Within HSE06, the (10-11) surface of Ge1 Sn1 in P63/mmc (10.9 Å film, hydrogen-capped) is found to have an ionisation energy of 4.74 eV.
Within PBEsol, K5LiSbAs in R3m is found to have a bulk modulus B0 of 15 GPa.
Ga1 Sc3 Zn2 in P4/mmm was studied in PBEsol, where its calculated energy gap equals 0.00 eV.
The (101) surface of Mo1 Zr5 in P4/mmm (9.5 Å film) was studied in r²SCAN+SOC (remark: doubtful: it includes the strain energy of another functional's geometry), where its surface energy σ equals 1.89 J m-2.
Re substituting for Ge in LiNbO3-type ZnGeO3 in R3c (1 in 8) was studied in SevenNet-0 (machine-learned potential), where its substitutional energy equals 1.40 eV.
Within r2SCAN, P4 Ti1 in C2/c is found to have a formation enthalpy of -0.48 eV atom⁻¹.
Within PBEsol, a neutral V_Mo center (next to 1 Mo and 7 Ta) in Mo3 Ta13 in Amm2 (32-atom cell, Ta-rich) is found to have a formation energy of 3.03 eV.
An isolated sheet of dehydroxylated pyrophyllite (Al2Si4O11) in P-1 (1 layer) was studied in TASK, where its ionisation energy equals 7.27 eV.